## Mo5Ta (space group Cmmm)
rev-vdW-DF2 results
N(E) within ~0.2 eV of EF: 0.531 states/eV per atom

## SrRhP (space group P63/mmc)
DFT-HSE06 results
N(E) within ~0.2 eV of EF: 0.765 states/eV per atom

## Zn3Ba2 (space group Immm), using the Ca2Zn3 cell parameters
DFT (LDA) results
N(E) within ~0.2 eV of EF: 0.536 states/eV per atom

## Ni3Mg2As (space group R-3m)
mBEEF results
N(E) within ~0.2 eV of EF: 0.504 states/eV per atom

## Ga2InAsSb2 (space group P3m1), -3.6% biaxial strain parallel to (0001), zero out-of-plane strain
DFT (LDA) results
N(E) within ~0.2 eV of EF: 0.100 states/eV per atom
energy relative to the unstrained structure: 32.20 meV atom⁻¹
mean in-plane stress σ∥ (positive = tensile): -5.499 GPa

## PtIr3 (space group P4/mmm)
DFT-PBEsol results
N(E) within ~0.2 eV of EF: 1.012 states/eV per atom
mean Fermi velocity ⟨vF⟩: 5.081 10⁵ m/s
isotropically averaged Drude plasma energy: 7.986 eV
intraband plasma energy for polarisation parallel to the basal plane: 8.352 eV
ħω_p,c: 7.199 eV
ρ0λ averaged over transport directions: 4.768 10⁻¹⁶ Ω m²

## cupric oxide (space group P4_2/mmc)
DFT (LDA) results
N(E) within ~0.2 eV of EF: 0.547 states/eV per atom
mean Fermi velocity ⟨vF⟩: 3.068 10⁵ m/s

## Au2Nb (space group P6/mmm)
DFT-r2SCAN results
N(E) within ~0.2 eV of EF: 0.303 states/eV per atom
mean Fermi velocity ⟨vF⟩: 6.264 10⁵ m/s

## AlTe (space group Fm-3m), -1.5% uniaxial strain along [001]
DFT (LDA) results
N(E) within ~0.2 eV of EF: 0.429 states/eV per atom
mean Fermi velocity ⟨vF⟩: 10.02 10⁵ m/s
energy relative to the unstrained structure: 1.962 meV atom⁻¹
uniaxial normal stress (compression negative): -1.857 GPa

## WGeSi (space group P4/mmm)
DFT-r2SCAN results
N(E) within ~0.2 eV of EF: 0.134 states/eV per atom
isotropically averaged Drude plasma energy: 2.680 eV
intraband plasma energy for polarisation parallel to the basal plane: 2.509 eV
ħω_p,c: 2.993 eV
ρ0λ averaged over transport directions: 48.70 10⁻¹⁶ Ω m²
ρ0λ within the basal plane: 53.80 10⁻¹⁶ Ω m²

## 211 MAX phase AlNb2C
DFT-PBEsol results
N(E) within ~0.2 eV of EF: 0.398 states/eV per atom

## NbMo2Se2Te4 (space group P-6m2)
DFT-HSE06 results
N(E) within ~0.2 eV of EF: 0.424 states/eV per atom

## BaCdIn3 (space group I-4m2), +2% uniaxial strain along [100], other dimensions held
DFT-PBEsol results
N(E) within ~0.2 eV of EF: 0.351 states/eV per atom
energy relative to the unstrained structure: 2.119 meV atom⁻¹
uniaxial normal stress (compression negative): 1.104 GPa

## CdLaHg4 (space group P4/mmm)
LDA (VWN) results
N(E) within ~0.2 eV of EF: 0.626 states/eV per atom

## bcc tantalum, ε_[001] = -1%, uniaxial
HISS+SOC results
N(E) within ~0.2 eV of EF: 1.014 states/eV per atom
mean Fermi velocity ⟨vF⟩: 6.987 10⁵ m/s

## Zn6Nb2Sc (space group P6/mmm)
LAK results
N(E) within ~0.2 eV of EF: 0.555 states/eV per atom

## Au3InSb2 (space group I4/mmm), +5.4% shear strain between [100] and [001]
WC results
N(E) within ~0.2 eV of EF: 0.425 states/eV per atom

## Ag2SrGe2 (space group I4/mmm)
SG4 results
N(E) within ~0.2 eV of EF: 0.300 states/eV per atom

## WTa2Ti (space group P4/mmm)
DFT-r2SCAN results
N(E) within ~0.2 eV of EF: 1.331 states/eV per atom
mean Fermi velocity ⟨vF⟩: 4.113 10⁵ m/s

## InRu2Y3 (space group P4/mmm), -1% biaxial strain parallel to (110)
WC results
N(E) within ~0.2 eV of EF: 0.546 states/eV per atom

## Ru2GeZn (space group P4/mmm)
DFT-PBEsol results
N(E) within ~0.2 eV of EF: 1.018 states/eV per atom
mean Fermi velocity ⟨vF⟩: 3.653 10⁵ m/s
Hill shear modulus: 96.00 GPa
E_Hill: 251.3 GPa
C11: 333.4 GPa
C12: 177.1 GPa

## SrLaPd2Sb2 (space group P-3m1)
DFT-PBEsol results
N(E) within ~0.2 eV of EF: 0.403 states/eV per atom
Hill shear modulus: 27.12 GPa
E_Hill: 72.24 GPa
C11: 139.5 GPa
C12: 98.83 GPa
C13: 36.94 GPa

## Sn2GaAuBa (space group I4mm)
r²SCAN+SOC results
N(E) within ~0.2 eV of EF: 0.309 states/eV per atom

## 1T-platinum diselenide, +1.5% strain along [11-20], no Poisson relaxation
MS1 results
N(E) within ~0.2 eV of EF: 0.121 states/eV per atom